At the r2SCAN+rVV10 level, the band of the scissor of NH2 bonded to Si (9 modes per cell) on β-Si3N4(0001) with 6.0 NH2 and 6.0 NH per nm² (1.5 nm² cell) (remark: not checked against measurements) shows an IIR per cell (E ⊥ surface) of 290 km/mol.

At the r2SCAN+rVV10 level, the band of the symmetric N-H stretch of NH2 bonded to Ge (one mode per cell) at the reacting site after the step NH3(g) → NH2* + H* (at the two atoms of one dimer (bare Ge and bare Ge)) on Si(001)-(2×1):H surface (termination intact outside the sites involved) (A_cell = 2.4 nm²) (remark: not checked against measurements; this method's intensities are noisy on Si and Ge, and weak ones by twofold or more; the product may have lower forms) shows an IIR per cell (E ⊥ surface) of 2.5 km/mol.